DFT (PBEsol) gives bcc Mo with interstitial O at its asymmetric 48.9° Σ51 grain boundary (1 -4 0)/(-10 -2 7) (rank 36 among 121 sites, lowest MLIP energy first, solute density 0.81 nm⁻²) (remark: not checked against measurements) an energy of segregation from the most favorable bulk Mo site (negative for exothermic segregation) of -2.00 eV.